Computed values

[transition-state theory on optB88-vdW//r2SCAN+rVV10] bare TiN(100), bis(ethylcyclopentadienyl)ruthenium adsorbed on a full inhibitor layer of trimethoxy(phenyl)silane (bound by SiPh(OMe)3 → SiC8H11O2* + CH3O*; 1.1 per nm²), 1.78 nm² cell, gas at 10 Pa (remark: not checked against measurements; with estimated vibrations): log10 of the equilibrium fractional coverage by the intact molecule at 250 °C, ignoring reactions = -3.8
[transition-state theory on optB88-vdW//r2SCAN+rVV10] a-SiO2 slab with 4.1 surface OH per nm², Mo(C6H6)2 adsorbed on a full inhibitor layer of acetic acid (bound by AcOH + OH* → C2H3O2* + H2O; 3.4 per nm²), less one molecule per cell,, 1.45 nm² surface unit cell, gas-phase pressure of 10 Pa (remark: not checked against measurements; a structure isn't fully relaxed; one patch of a glass that a learned potential made; the slab has a lower form; with estimated vibrations): log10 of the equilibrium fractional coverage by the intact molecule at 250 °C, ignoring reactions = -5.8
[transition-state theory on r2SCAN+rVV10] bare Ru(0001), tetrakis(tert-butoxo)hafnium adsorbed on a full inhibitor layer of 3-hexyne (bound by hexyne → C6H9* + ½ H2; 3.2 per nm²), less one molecule per cell,, 1.57 nm² cell, gas at 10 Pa (remark: not checked against measurements; with estimated vibrations): log10 of the equilibrium fractional coverage by the intact molecule at 250 °C, ignoring reactions = -9.3
[transition-state theory on optB88-vdW//r2SCAN+rVV10] amorphous Si3N4 with 4.3 NH2 and 4.3 NH per nm², Mo(CO)6 adsorbed on a full inhibitor layer of butylamine (bound by BuNH2 → C4H11N*; 1.7 per nm²), less one molecule per cell,, 1.16 nm² cell, gas at 10 Pa (remark: not checked against measurements; one patch of a glass that a learned potential made; the slab has a lower form; with estimated vibrations): log10 of the equilibrium fractional coverage by the intact molecule at 250 °C, ignoring reactions = -6.0